## gas-phase dissociative ionization e⁻ + Si(iPr)F3 → SiF3⁺ + iPr + 2 e⁻
CCSD(T)//ωB97X-D3(BJ) results
remark: not checked against measurements
thermochemical threshold energy at 0 K: 13.12 eV

## Ru(cyclo[C(CH(CH2)(CH3))CHCHC(CH3)CHCH])(chd) adsorbed on Ru(10-15), chd: 1,3-cyclohexadiene
optB88-vdW//rev-vdW-DF2 results
remark: the same calculation in rev-vdW-DF2 missed its lab check
formation energy (against Ru(s), CH4(g) and H2(g)): 11.09 eV

## isolated neutral La–W atom pair, zero of energy at infinitely separated atoms, lowest electronic state obtained
scalar-relativistic LDA results
remark: not checked against measurements
interaction energy (0.4 Å apart): 8730.4 eV
interaction energy (0.45 Å apart): 6036.0 eV
interaction energy (0.5 Å apart): 4322.2 eV
interaction energy (0.6 Å apart): 2363.9 eV
interaction energy (0.7 Å apart): 1347.1 eV
interaction energy (0.8 Å apart): 794.0 eV

## isolated neutral Na–K atom pair, unrestricted formalism, lowest electronic state obtained
scalar-relativistic r2SCAN results
net number of unpaired spins (1 Å apart): 0.00
net number of unpaired spins (1.1 Å apart): 0.00
net number of unpaired spins (1.2 Å apart): 0.00
net number of unpaired spins (1.3 Å apart): 0.00
net number of unpaired spins (1.4 Å apart): 0.00
net number of unpaired spins (1.5 Å apart): 0.00

## gaseous Rh(allyl)(CO)2, name: (allyl)dicarbonylrhodium
B2GP-PLYP-D3(BJ)//ωB97X-D3(BJ) results
remark: not checked against measurements
vertical ionization energy: 8.31 eV
adiabatic ionization energy: 8.16 eV
adiabatic electron affinity: 0.44 eV
anion vertical detachment energy: 1.02 eV

## clean (100)-oriented TiN surface, reaction Ru(tmm)(CO)3 → Ru(tmm)(CO)2* + CO* (Ru(tmm)(CO)3 = tricarbonyl(trimethylenemethane)ruthenium) at a full inhibitor layer of ethanol (bound by EtOH → C2H5O* + ½ H2; 6.7 per nm²), 1.78 nm² supercell, gas pressure 10 Pa
transition-state theory on optB88-vdW//r2SCAN+rVV10 results
remark: not checked against measurements; with estimated vibrations
log10 of the reverse rate constant in s⁻¹ (250 °C): 0.7

## CoSi$_2$ (cobalt disilicide), type-B ledge (close-packed, with a triangular microfacet as its riser) on the (111)-oriented surface, fluorite structure, unreconstructed, terrace ending in a whole Si-Co-Si layer, one layer high, from the vicinal (553) surface with terraces 14.1 Å wide, lowest-energy edge termination in PBEsol at midway chemical potentials, whose least coordinated atom is Co with 6 neighbours, stoichiometric, mean over the Si atoms with 6 neighbours within 2.76 Å
GGA-PBEsol results
outward displacement from the bulk site (normal to the vicinal surface): -0.10 Å
mean change in its bond lengths from the bulk: -1.7 %

## RhO$_2$(a) → RhO(a) + O(a) on the Rh(211) facet
RPBE//rev-vdW-DF2 results
activation barrier from the adsorbed reactant: 0.27 eV

## slab model of the monoclinic Hf$_{0.5}$Zr$_{0.5}$O$_2$ ($\bar{1}$11) surface (P21/c, free-standing, 3 cation layers), alternating Hf/Zr layers, coverage of 4 H$_2$O per 44 Å² surface cell on each side
r2SCAN+rVV10 results
remark: not checked against measurements
change from the bulk in the spacing between cation layers 1 and 2 (counted from the surface, mean of both faces): -0.2 %

## cubic diamond (carbon), Pd$_{i}$ diffusion, path: the lowest for long-range travel, charge 0
HSE06 results
remark: the same calculation in r2SCAN missed its lab check
migration volume (positive if pressure raises the barrier): 0.1 Å³
slope of the migration barrier with tensile biaxial strain in the (001) plane (minimum over orientations): -24 meV/%
slope of the migration barrier with tensile biaxial strain in the (001) plane (maximum over orientations): 7 meV/%
slope of the migration barrier with tensile strain under uniaxial stress along [110] (minimum over orientations): -380 meV/%
slope of the migration barrier with tensile strain under uniaxial stress along [110] (maximum over orientations): 383 meV/%

## gas-phase reaction RuF5 + SiH4 → RuHF4 + SiH3F
ωB97M(2)//PBE0-D3(BJ) results
remark: not checked against measurements
reaction enthalpy at 298 K: -194.4 kJ/mol

## amorphous In-Zn mixed oxide with a molar In-to-Zn ratio of 2:1, O atom (bonded to 3 In and 1 Zn; 3.31 Å from the defect) at an O vacancy (charge 0; the missing O was bonded to 3 In and 1 Zn; nearest metals In at 1.7 Å, Zn at 1.8 Å, In at 2.2 Å, In at 3.0 Å and In at 3.3 Å)
r²SCAN results
remark: such values missed their lab check; a learned potential made the glass; it may ionize in a larger cell
quadrupole coupling C_Q of ¹⁷O: 4.15 MHz
field-gradient asymmetry η: 0.70

## model SiOCH: methylated a-SiO$_2$, 2.8 Si-CH$_3$ nm⁻², 1.4 OH nm⁻², reaction O-H* + Ru(cymene)(chd) → O-Ru(chd)(cymene·H)* (Ru(cymene)(chd) = (1,3-cyclohexadiene)(p-cymene)ruthenium) at a full inhibitor layer of (dimethylamino)trimethylsilane (bound by SiMe3(NMe2) + H* → SiC3H9* + C2H7N; 0.7 per nm²), A = 1.45 nm² per cell
ωB97M-V//r2SCAN+rVV10 results
remark: not checked against measurements; one patch of a glass that a learned potential made; the slab may have a lower form
reaction energy (from the separated reactants to the adsorbed products): 0.51 eV

## hydroxylated bixbyite In$_2$O$_3$(111) (3.4 bridging OH nm⁻²) after exchange of 1.1 OH nm⁻² for Br, reaction OH(surface) + HBr(g) → Br(surface) + H2O(g), surface area of 1.78 nm² per cell
RPBE//r2SCAN+rVV10 results
remark: not checked against measurements
mean reaction energy (from zero up to this coverage): -1.03 eV
mean reaction energy (from 0.6 per nm² up to this coverage): -1.02 eV

## H-passivated Si(100)-2×1 with each dimer atom bonded to one H, reaction Si-H* + SiCl4 → Si-Cl* + SiHCl3, 1.18 nm² supercell, gas pressure 10 Pa
transition-state theory on HSE06-D3(BJ)//r2SCAN+rVV10 results
remark: r2SCAN+rVV10 missed its lab check on sticking probabilities
log10 of the net rate per site in s⁻¹, ignoring competing reactions (150 °C): -13.7
log10 of the net rate per site in s⁻¹, ignoring competing reactions (250 °C): -11.0
log10 of the net rate per site in s⁻¹, ignoring competing reactions (350 °C): -9.1
log10 of the net rate per site in s⁻¹, ignoring competing reactions (450 °C): -7.8

## Cu2O(100) with 5.6 bridging OH per nm² (a model of copper's native oxide), tetrakis(dimethylamido)hafnium adsorbed on a full inhibitor layer of 3-hexyne (bound by hexyne + H* → C6H11*; 2.8 per nm²), less one molecule per cell,, 1.43 nm² cell
transition-state theory on optB88-vdW//r2SCAN+rVV10 results
remark: not checked against measurements; with estimated vibrations
Arrhenius activation energy of molecular desorption (250 °C): 0.95 eV
log10 of the rate constant of molecular desorption in s⁻¹ (150 °C): 7.7
log10 of the rate constant of molecular desorption in s⁻¹ (250 °C): 9.9
log10 of the rate constant of molecular desorption in s⁻¹ (350 °C): 11.4